Crystal & Space group & Case & Method & Remark & Defect formation energy [eV] \\
\hline
Zr4ZnO2 (zirconium zinc oxide) & P2_1/m, #11 & V_{Zr}⁰ center (16-fold site), 28-atom cell, from the pure elements & SG4 & doubtful: it includes the strain energy of another functional's geometry & 2.53 \\
intermetallic Ca2Au3Zn4Al & P-4m2, #115 & Al_{Au}⁰ center (5-fold site), 30-atom cell, from the pure elements & r2SCAN & - & 1.10 \\
Ti4N (titanium nitride) & Pm-3m, #221 & Ti_{i}⁰ center, 35-atom cell, N-rich & rev-vdW-DF2 & doubtful: it includes the strain energy of another functional's geometry & 4.32 \\
La3CuN3 (lanthanum copper nitride) & P4/mmm, #123 & V_{La}⁰ center (6-fold site), 28-atom cell, from the pure elements & HSE06 & doubtful: it includes the strain energy of another functional's geometry & 4.81 \\
Pt2GeSi & Pmc2_1, #26 & V_{Pt}⁰ center (site 1 of 4), 32-atom cell, from the pure elements & PET-OMAD-S (machine-learned potential) & - & 1.52 \\
Mn2CrGeS6 & R3, #146 & Ge_{i}⁰ center, 30-atom cell, from the pure elements & HSE06 & doubtful: it includes the strain energy of another functional's geometry & 2.98 \\
intermetallic Sc4RhPdGa2 & R-3m, #166 & V_{Rh}⁰ center, 32-atom cell, from the pure elements & PBEsol & doubtful: the cell's symmetry or starting geometry may have kept it from a lower structure & 2.18 \\
intermetallic Pd2Au3In3 & P31m, #157 & Au_{Pd}⁰ center, 24-atom cell, from the pure elements & PBEsol & - & 0.97 \\
NbW2MoS8 & Pmm2 & neutral S vacancy (site 3 of 4), 24-atom cell, from the pure elements & MS-B86bl & doubtful: it includes the strain energy of another functional's geometry & 2.27 \\
intermetallic Ta2W3Mo2 & C2/m, #12 & Mo_{W}⁰ center (8-fold site), 28-atom cell, from the pure elements & LDA & doubtful: it includes the strain energy of another functional's geometry & -0.03 \\
RbLiCdS2 (rubidium lithium cadmium sulfide) & C2/m, #12 & V_{S}⁰ center (5-fold site), 30-atom cell, from the pure elements & rSCAN & doubtful: it includes the strain energy of another functional's geometry & 3.20 \\
intermetallic TaRuPtPd & Pmmm, #47 & Ru_{Ta}⁰ center, 32-atom cell, from the pure elements & HSE06 & doubtful: it includes the strain energy of another functional's geometry & 4.23 \\
SnGe2Si9 & Cm, #8 & F_{i}⁰ center, 36-atom cell, from the pure elements & PBEsol & - & -1.84 \\
intermetallic ZrPt6Zn5 & C2/m, #12 & Zr_{Pt}⁰ center (next to 4 Pt, 7 Zn and 1 Zr), 36-atom cell, from the pure elements & HSE06 & doubtful: it includes the strain energy of another functional's geometry & 1.42 \\
Pb4SnSe4Te & Cm & neutral Sn-on-Se antisite (site 2 of 4), 30-atom cell, from the pure elements & r2SCAN & - & 3.00 \\
Ag2RhBr6 (silver rhodium bromide) & P-31m, #162 & O_{i}⁰ center, 27-atom cell, from the pure elements & rVV10 & - & 0.43 \\
In3GaAl2As6 (indium gallium aluminum arsenide) & Cm, #8 & V_{As}⁰ center (next to 2 Ga and 2 In), 36-atom cell, from the pure elements & MACE-MPA-0 (machine-learned potential) & - & 2.24 \\
GaBP2 & P-4m2, #115 & Kr_{i}⁰ center, 32-atom cell, from the pure elements & HSE06 & doubtful: it includes the strain energy of another functional's geometry & 7.80 \\
Si7C5 & Pm & neutral C vacancy (site 1 of 5), 48-atom cell, Si-rich & HSE06 & doubtful: it includes the strain energy of another functional's geometry & 2.15 \\
Pb2CdTe3 & Immm & neutral Pb vacancy, 30-atom cell, from the pure elements & HSE06 & doubtful: it includes the strain energy of another functional's geometry & 1.95 \\
Hf2TiCu4Si4 & C2/m & neutral Cu-on-Si antisite (next to 2 Cu, 4 Hf, 1 Si and 2 Ti), 33-atom cell, from the pure elements & HSE06 & doubtful: it includes the strain energy of another functional's geometry & 1.05 \\
Ti3Fe8Pt & P3m1 & neutral Fe vacancy (site 2 of 4), 36-atom cell, from the pure elements & PBEsol & doubtful & 1.64 \\
V3GaN (vanadium gallium nitride) & Cmcm, #63 & Vac_{V}⁰ center (site 1 of 2), 30-atom cell, from the pure elements & SOGGA & doubtful: it includes the strain energy of another functional's geometry & 2.58 \\
AgZn4 & I4/mmm & neutral Ag vacancy, 25-atom cell, Ag-rich & HSE06 & doubtful: it includes the strain energy of another functional's geometry & 0.35 \\